| crystal | space group | system | functional | remark | result | measured |
|---|---|---|---|---|---|---|
| P63/mmc MoTe2(0001) on R-3 CrGeTe3(0001) | - | - | r²SCAN+rVV10 | - | interfacial work of separation 0.301 J/m^2; smallest cross-interface atomic separation 3.90 Å; interface dipole (ID) -0.0638 eV | - |
| a-Al0.7B0.3N/gallium nitride interface | - | - | r²SCAN with hybrid band edges | a learned potential made the glass; this method failed a lab check: barrier for electrons | CBO (Al0.7B0.3N relative to GaN) 1.55 eV | - |
| cubic cobalt disilicide (110) on top of orthorhombic dimolybdenum carbide (010) | - | - | r²SCAN+rVV10 | - | interfacial work of separation 4.10 J/m^2; smallest cross-interface atomic separation 1.90 Å; contact potential difference 0.656 eV | - |
| rhombohedral La2MgNi16 | R3m, no. 160 | (21-31) surface plane | DFT (r2SCAN) | - | specific surface energy 1.92 J/m^2 | - |
| trigonal CaCd2As2(0001) on top of cubic lead selenide (111) | - | - | r²SCAN+rVV10 | - | interfacial work of separation 0.662 J/m^2; smallest cross-interface atomic separation 2.81 Å; interface dipole (ID) 0.387 eV | - |
| cubic LaPd3(110) on top of hexagonal Ba4Ta2O9(10-10), coincidence cell 2 | - | - | r²SCAN+rVV10 | - | smallest cross-interface atomic separation 2.43 Å; interface dipole (ID) 1.53 eV | - |
| fcc silver(100)/orthorhombic lead(II) oxide (100) Schottky contact | - | - | r²SCAN+rVV10 with HSE06 band edges | this method failed a lab check: a barrier's change between two metals on one substrate | φ_Bn 0.798 eV; φ_Bp 2.10 eV | Ag on PbO: Schottky barrier for electrons 0.95 eV (300 K, n-type) |
| Fm-3m Al(111) on Pm-3m K3AuO(110) | - | - | r²SCAN+rVV10 | this method failed a lab check: work of separation | interfacial work of separation 0.354 J/m^2 | - |
| La2CdO4 | Pnma | - | DFT (r2SCAN) | - | calculated minimum direct band gap 2.60 eV | - |
| orthorhombic SrSn(010) on top of trigonal gallium phosphate (10-12) | - | - | r²SCAN+rVV10 | - | smallest cross-interface atomic separation 2.37 Å; interface dipole (ID) -5.08 eV | - |
| cubic LuNiSb(100) on top of cubic germanium(100) | - | - | r²SCAN+rVV10 | - | interfacial work of separation 1.79 J/m^2; smallest cross-interface atomic separation 2.24 Å; interface dipole (ID) -0.672 eV | - |
| fcc aluminum(110)/tetragonal InGaP2(100) [zincblende (110)] Schottky contact, coincidence cell 4 | - | - | r²SCAN+rVV10 with HSE06 band edges | this method failed a lab check: a barrier's change between two metals on one substrate | φ_Bn 0.901 eV; φ_Bp 0.879 eV | - |
| cubic MgAg(110) on top of monoclinic yttrium orthosilicate (20-1) | - | - | r²SCAN+rVV10 | this method failed a lab check: work of separation | interfacial work of separation 1.06 J/m^2 | - |
| P-6m2 MoP(10-10) on Pm-3m Ca3SnO(100) | - | - | r²SCAN+rVV10 | - | smallest cross-interface atomic separation 2.91 Å; interface dipole (ID) 3.33 eV | - |
| palladium(111)/yttrium oxyfluoride (0001) stack | - | - | r²SCAN+rVV10 | this method failed a lab check: a work of adhesion's change between two substrates | interfacial work of separation 0.600 J/m^2; work of adhesion (limited to the metal's work of cohesion) 0.596 J/m^2; contact angle (CA) 133 degrees | - |
| cubic argon(110) grown on tetragonal magnesium fluoride (110) | - | - | r²SCAN+rVV10 with HSE06 band edges | - | VBO (Ar relative to MgF2) 0.389 eV; CBO (Ar relative to MgF2) 1.17 eV | - |
| monoclinic Co2Al9(101) on top of fcc copper(110), coincidence cell 3 | - | - | r²SCAN+rVV10 | - | interfacial work of separation 3.21 J/m^2; smallest cross-interface atomic separation 2.28 Å; contact potential difference -0.347 eV | - |
| Pm-3m PrCd(110) on Cmcm Ca3VN3(001) | - | - | r²SCAN+rVV10 with HSE06 band edges | this method failed a lab check: a barrier's change between two metals on one substrate; 4f levels left out | φ_Bn 0.496 eV; φ_Bp 1.41 eV | - |
| potassium niobate/potassium tantalate heterostructure on a (001) KNbO3 substrate | - | - | a dielectric-dependent hybrid + SOC | this method failed a lab check: barrier for electrons | CBO (KTaO3 relative to KNbO3) 0.661 eV | - |
| Mo3In/a-ZrO2 gate stack | - | - | r²SCAN with HSE06 band edges | a learned potential made the glass; doubtful | φ_Bp 3.85 eV | - |
| hexagonal strontium(10-11) on top of tetragonal AlGaAs2(100) [zincblende (110)] | - | - | r²SCAN+rVV10 | - | smallest cross-interface atomic separation 2.89 Å; interface dipole (ID) -2.20 eV | - |
| Ni3Cd/a-SiO2 gate stack | - | - | r²SCAN with HSE06 band edges | a learned potential made the glass; doubtful | φ_Bp 5.36 eV | - |
| Td-WTe2(001) on top of loellingite iron diarsenide (101) | - | - | r²SCAN+rVV10 | this method failed a lab check: work of separation | interfacial work of separation 0.626 J/m^2 | - |
| fcc silver(111) on top of cubic boron arsenide (111)A, coincidence cell 3 | - | - | r²SCAN+rVV10 | this method failed a lab check: work of separation | interfacial work of separation 1.53 J/m^2 | - |